Calculations on Gd2OS2 (P21/c) with r²SCAN shifted to the HSE06 gap yield a RI (long-wavelength limit) of 2.40, a clamped-ion dielectric permittivity ε(∞) of 5.77, a refractive index at a wavelength of 589 nm of 2.51, a birefringence in the long-wavelength limit of 0.063, a birefringence at a wavelength of 589 nm of 0.074 and a V_d of 17.
With r²SCAN+U shifted to the HSE06 gap, we obtain for BaSr7Mo8O24 (P2) a RI (long-wavelength limit) of 2.65, a clamped-ion dielectric permittivity ε(∞) of 7.03, a birefringence in the long-wavelength limit of 0.716, a birefringence at a wavelength of 589 nm of 1.242, a direct optical absorption onset E_onset at 1 μm⁻¹ of 1.62 eV and a calculated blueshift of the absorption onset from the bandgap of 0.49 eV.
Calculations on Tl2CdSiS4 (I-42m) with r²SCAN+rVV10 shifted to the HSE06 gap yield a RI (long-wavelength limit) of 2.64, a clamped-ion dielectric permittivity ε(∞) of 6.98, a refractive index at a wavelength of 589 nm of 2.91, a birefringence in the long-wavelength limit of 0.156, a birefringence at a wavelength of 589 nm of 0.190 and a direct optical absorption onset E_onset at 1 μm⁻¹ of 2.47 eV.
Calculations on CH6N5NaO3 (C2/c) with r²SCAN+rVV10 shifted to the HSE06 gap yield a RI (long-wavelength limit) of 1.60, a clamped-ion dielectric permittivity ε(∞) of 2.56, a refractive index at a wavelength of 589 nm of 1.62, a birefringence in the long-wavelength limit of 0.283, a birefringence at a wavelength of 589 nm of 0.306 and a V_d of 37.
Calculations on Ba6As3N (R-3) with r²SCAN+rVV10 shifted to the HSE06 gap yield a RI (long-wavelength limit) of 2.67, a clamped-ion dielectric permittivity ε(∞) of 7.15, a refractive index at a wavelength of 589 nm of 3.09, a birefringence in the long-wavelength limit of 0.063, a birefringence at a wavelength of 589 nm of 0.024 and a direct optical absorption onset E_onset at 1 μm⁻¹ of 1.68 eV.
With r²SCAN shifted to the HSE06 gap, we obtain for LaAg5S4 (C2/m) a RI (long-wavelength limit) of 2.74, a clamped-ion dielectric permittivity ε(∞) of 7.53, a refractive index at a wavelength of 589 nm of 2.90, a birefringence in the long-wavelength limit of 0.114, a birefringence at a wavelength of 589 nm of 0.091 and a direct optical absorption onset E_onset at 1 μm⁻¹ of 1.19 eV.
With r²SCAN+rVV10 shifted to the HSE06 gap, we obtain for Cu2MgSiTe3S (Cm) a RI (long-wavelength limit) of 2.84, a clamped-ion dielectric permittivity ε(∞) of 8.06, a refractive index at a wavelength of 589 nm of 3.29, a birefringence in the long-wavelength limit of 0.153, a birefringence at a wavelength of 589 nm of 0.291 and a direct optical absorption onset E_onset at 1 μm⁻¹ of 1.89 eV.
With r²SCAN shifted to the HSE06 gap, we obtain for Gd2Cu(SeO3)4 (P21/c) a RI (long-wavelength limit) of 1.86, a clamped-ion dielectric permittivity ε(∞) of 3.48, a refractive index at a wavelength of 589 nm of 1.90, a birefringence in the long-wavelength limit of 0.067, a birefringence at a wavelength of 589 nm of 0.073 and a V_d of 38.
With r²SCAN shifted to the HSE06 gap, we obtain for BiMoO4Br (C2/m) a RI (long-wavelength limit) of 2.17, a clamped-ion dielectric permittivity ε(∞) of 4.70, a refractive index at a wavelength of 589 nm of 2.25, a birefringence in the long-wavelength limit of 0.200, a birefringence at a wavelength of 589 nm of 0.231 and a V_d of 19.
With r²SCAN shifted to the HSE06 gap, we obtain for Sr2ZrF8 (C2/m) a RI (long-wavelength limit) of 1.55, a clamped-ion dielectric permittivity ε(∞) of 2.39, a refractive index at a wavelength of 589 nm of 1.56, a birefringence in the long-wavelength limit of 0.012, a birefringence at a wavelength of 589 nm of 0.012 and a V_d of 86.
With r²SCAN+rVV10 shifted to the HSE06 gap, we obtain for WMoTe2Se2 (P3m1) a RI (long-wavelength limit) of 3.78, a clamped-ion dielectric permittivity ε(∞) of 14.3, a refractive index at a wavelength of 589 nm of 4.56, a birefringence in the long-wavelength limit of 0.787, a birefringence at a wavelength of 589 nm of 1.135 and a direct optical absorption onset E_onset at 1 μm⁻¹ of 1.49 eV.
With r²SCAN shifted to the HSE06 gap, we obtain for Na3Tm2BiS6 (C2/m) a RI (long-wavelength limit) of 2.40, a clamped-ion dielectric permittivity ε(∞) of 5.75, a refractive index at a wavelength of 589 nm of 2.54, a birefringence in the long-wavelength limit of 0.152, a birefringence at a wavelength of 589 nm of 0.187 and a V_d of 13.
Calculations on YScW2N6 (C2/c) with r²SCAN shifted to the HSE06 gap yield a RI (long-wavelength limit) of 2.56, a clamped-ion dielectric permittivity ε(∞) of 6.56, a refractive index at a wavelength of 589 nm of 2.73, a birefringence in the long-wavelength limit of 0.099, a birefringence at a wavelength of 589 nm of 0.135 and a V_d of 11.
Calculations on rubidium perbromate (Pnma) with r²SCAN shifted to the HSE06 gap yield a RI (long-wavelength limit) of 1.62, a clamped-ion dielectric permittivity ε(∞) of 2.63, a refractive index at a wavelength of 589 nm of 1.64, a birefringence in the long-wavelength limit of 0.014, a birefringence at a wavelength of 589 nm of 0.015 and a V_d of 53.
Calculations on lithium hexafluoroplatinate(IV) (P42/mnm) with r²SCAN shifted to the HSE06 gap yield a RI (long-wavelength limit) of 1.64, a clamped-ion dielectric permittivity ε(∞) of 2.68, a refractive index at a wavelength of 589 nm of 1.66, a birefringence in the long-wavelength limit of 0.062, a birefringence at a wavelength of 589 nm of 0.066 and a V_d of 46. When it is measured, the refractive index is 1.566 (single crystal, least principal value).
With r²SCAN+rVV10 shifted to the HSE06 gap, we obtain for LiYBr4 (P2/m) a RI (long-wavelength limit) of 1.86, a clamped-ion dielectric permittivity ε(∞) of 3.47, a refractive index at a wavelength of 589 nm of 1.91, a birefringence in the long-wavelength limit of 0.063, a birefringence at a wavelength of 589 nm of 0.072 and a V_d of 29.
Calculations on MgZnS2 (Pmn21) with r²SCAN shifted to the HSE06 gap yield a RI (long-wavelength limit) of 2.12, a clamped-ion dielectric permittivity ε(∞) of 4.49, a refractive index at a wavelength of 589 nm of 2.19, a birefringence in the long-wavelength limit of 0.020, a birefringence at a wavelength of 589 nm of 0.024 and a V_d of 22.
Calculations on C12H18Cl2N2PdS (P-1) with r²SCAN+rVV10 shifted to the HSE06 gap yield a RI (long-wavelength limit) of 1.80, a clamped-ion dielectric permittivity ε(∞) of 3.24, a refractive index at a wavelength of 589 nm of 1.85, a birefringence in the long-wavelength limit of 0.139, a birefringence at a wavelength of 589 nm of 0.163 and a V_d of 21.
Calculations on Na4ZnMnO6 (C2) with r²SCAN+U shifted to the HSE06 gap yield a RI (long-wavelength limit) of 3.29, a clamped-ion dielectric permittivity ε(∞) of 10.8, a refractive index at a wavelength of 589 nm of 0.48, a birefringence in the long-wavelength limit of 1.041, a birefringence at a wavelength of 589 nm of 0.543 and a direct optical absorption onset E_onset at 1 μm⁻¹ of 0.93 eV.
With r²SCAN shifted to the HSE06 gap, we obtain for RbCuHfSe2S (Cmcm) a RI (long-wavelength limit) of 2.67, a clamped-ion dielectric permittivity ε(∞) of 7.12, a refractive index at a wavelength of 589 nm of 2.97, a birefringence in the long-wavelength limit of 0.430, a birefringence at a wavelength of 589 nm of 0.511 and a direct optical absorption onset E_onset at 1 μm⁻¹ of 1.40 eV.
Calculations on C3H4N2O2 (C2/c) with r²SCAN+rVV10 shifted to the HSE06 gap yield a RI (long-wavelength limit) of 1.68, a clamped-ion dielectric permittivity ε(∞) of 2.82, a refractive index at a wavelength of 589 nm of 1.70, a birefringence in the long-wavelength limit of 0.313, a birefringence at a wavelength of 589 nm of 0.333 and a V_d of 46.
With r²SCAN+rVV10 shifted to the HSE06 gap, we obtain for NaLuTe2 (R-3m) a RI (long-wavelength limit) of 2.58, a clamped-ion dielectric permittivity ε(∞) of 6.67, a refractive index at a wavelength of 589 nm of 2.83, a birefringence in the long-wavelength limit of 0.165, a birefringence at a wavelength of 589 nm of 0.267 and a direct optical absorption onset E_onset at 1 μm⁻¹ of 3.22 eV.
Calculations on orthorhombic ZnSnN2 (Pna21) with r²SCAN shifted to the HSE06 gap yield a RI (long-wavelength limit) of 2.53, a clamped-ion dielectric permittivity ε(∞) of 6.41, a refractive index at a wavelength of 589 nm of 2.61, a birefringence in the long-wavelength limit of 0.033, a birefringence at a wavelength of 589 nm of 0.082 and a direct optical absorption onset E_onset at 1 μm⁻¹ of 1.38 eV.
Calculations on Ca6Ge2O (P21/c) with r²SCAN shifted to the HSE06 gap yield a RI (long-wavelength limit) of 3.46, a clamped-ion dielectric permittivity ε(∞) of 11.9, a refractive index at a wavelength of 589 nm of 3.86, a birefringence in the long-wavelength limit of 0.104, a birefringence at a wavelength of 589 nm of 0.070 and a direct optical absorption onset E_onset at 1 μm⁻¹ of 1.26 eV.